DFT results

When In3P2Sb in I-4m2 is calculated with r²SCAN, the cell length a is 4.331 Å, the c-axis lattice parameter is 18.34 Å, the ρ_calc is 5.100 g/cc, the average nearest-neighbour interatomic distance is 2.621 Å, the shortest In nearest-neighbour distance is 2.588 Å and the longest In–neighbour distance in the first coordination sphere is 2.778 Å.

When Li4Al4Si3Ge in P-43m is calculated with GGA-PBEsol, the ρ_calc is 2.350 g/cc, the average nearest-neighbour interatomic distance is 2.555 Å, the cell length a is 5.913 Å, the average distance d_avg from Ge to the 8 nearest atoms is 2.567 Å and the average distance d_avg from Si to the 8 nearest atoms is 2.558 Å.

When CuZnIn in F-43m is calculated with PET-OMAD-S (machine-learned potential), the formation energy from the elements is 0.04 eV/atom.

We ran MACE-MPA-0 (machine-learned potential) on InGa5P3As3 in P3m1 (on the lattice of InGa5P3Sb3) (remark: without LO-TO splitting) and found that its highest optical phonon frequency at Γ is 291 cm^-1.

We ran PET-OMAD-S+D3(BJ) (machine-learned potential) on Cu2HgCl2Br2 in C2 and found that its VRH shear modulus G is 5.43 GPa, its VRH-averaged elastic modulus E is 15.18 GPa, its Hill-averaged Poisson ratio is 0.399, its polycrystalline longitudinal sound velocity is 2.373 km/s, its transverse sound velocity vt of the polycrystalline aggregate is 0.974 km/s and its Debye temperature ΘD from the average sound velocity is 115.2 K.

We ran r²SCAN on HfPt2S6 in C2/m (remark: doubtful: it includes the strain energy of another functional's geometry) and found that its formation energy from the elements is -0.88 eV/atom.

We ran AM05 on Cs3RbLi2P2 in Pm (uniaxial [100] strain of +3%, laterally clamped) and found that its calculated Eg is 0.89 eV.

We ran GAM on BaCuSn2 in R-3m and found that its formation energy from the elements is -0.17 eV/atom.

When Ba2Mg4Se5S in C2 is calculated with optB86b-vdW (remark: doubtful: it includes the strain energy of another functional's geometry), the formation energy from the elements is -1.60 eV/atom.

When TaRuNiCu in Pmmm is calculated with r²SCAN+rVV10, the formation energy from the elements is -0.22 eV/atom.

When ZrRhNiCu in Pmmm (+1.5% uniaxial strain parallel to [001]) is calculated with PBEsol+DMFT, the maximum long-time d-shell magnetic moment in the paramagnetic phase is 0.000 Bohr magnetons, the largest instantaneous d-shell moment m_inst is 1.177 Bohr magnetons and the mass enhancement factor is 1.058.

We ran GFN1-xTB (tight binding) on TiSi5C6 in P3m1 and found that its elastic stiffness constant C13 is 96.34 GPa, its elastic stiffness constant C33 is 358.0 GPa, its elastic stiffness constant C44 is 73.37 GPa, its Hill-averaged Poisson ratio is 0.278, its polycrystalline longitudinal sound velocity is 10.15 km/s and its transverse sound velocity vt of the polycrystalline aggregate is 5.633 km/s.